DFT results

Crystal, Space group, System, Theory, Remark, Result
Ti-Nb-Al compound Ti2NbAl, "P4/mmm, no. 123", -, r2SCAN+SOC, -, mean density of states in a window of roughly ±0.2 eV centred on E_F 0.995 states/eV per atom; average Fermi velocity 3.592 10⁵ m/s
Ru3CoNi4, P4/mmm, -, SCAN, -, mean density of states in a window of roughly ±0.2 eV centred on E_F 1.077 states/eV per atom; degree of spin polarisation around E_F -17.13 %; largest single-site spin moment (m_max) 1.997 μ_B
Hf3Sn, Cmcm, -, r2SCAN, -, mean density of states in a window of roughly ±0.2 eV centred on E_F 0.680 states/eV per atom
Mn-Fe-Co compound Mn2FeCo, "Amm2, no. 38", +0.5% (001) biaxial strain, r2SCAN, -, mean density of states in a window of roughly ±0.2 eV centred on E_F 1.270 states/eV per atom; E_strain 0.860 meV atom⁻¹; mean in-plane stress σ_∥ (positive = tensile) 2.813 GPa
platinum sulfide (PtS2), "Pnnm, no. 58", in the NiS2 lattice, PBEsol, -, mean density of states in a window of roughly ±0.2 eV centred on E_F 0.620 states/eV per atom
Pb2CGe, "R3m, no. 160", [0001] axis strained uniaxially by -0.75%, r2SCAN, -, "mean density of states in a window of roughly ±0.2 eV centred on E_F 0.213 states/eV per atom; average Fermi velocity 5.735 10⁵ m/s; E_strain 0.480 meV atom⁻¹; σ (uniaxial, tension positive) -0.716 GPa"
titanium germanide (TiGe), "P213, no. 198", -, LDA, -, mean density of states in a window of roughly ±0.2 eV centred on E_F 0.997 states/eV per atom
hafnium titanium selenide (Hf2TiSe6), "C2/m, no. 12", -, rev-vdW-DF2, -, mean density of states in a window of roughly ±0.2 eV centred on E_F 0.158 states/eV per atom
Ge5Si4C, "Imm2, no. 44", 5 GPa, PBEsol, -, mean density of states in a window of roughly ±0.2 eV centred on E_F 0.089 states/eV per atom
AuTaS3, Cmcm, at 12 GPa, OFR2, -, mean density of states in a window of roughly ±0.2 eV centred on E_F 0.051 states/eV per atom
MgLa2FeO6, C2/m, at 6 GPa, r2SCAN, "doubtful: the run may have ended in a false, metastable or unconverged electronic or spin state", mean density of states in a window of roughly ±0.2 eV centred on E_F 0.406 states/eV per atom; degree of spin polarisation around E_F -100 %
Ag-Au-Pb compound AgAu2Pb, "Cmc21, no. 36", in the AgAu2Sn lattice, rev-vdW-DF2, doubtful, mean density of states in a window of roughly ±0.2 eV centred on E_F 0.369 states/eV per atom